Simulation summary

With HSE06@PBE, we obtain for monoclinic Cd2MgSeTe2 in Cm, monoclinic a calculated band gap of 1.83 eV. Calculations on monoclinic MoWO4 in Cm, monoclinic with PET-OMat-S+D3(BJ) (machine-learned potential) yield a bulk modulus of 103 GPa.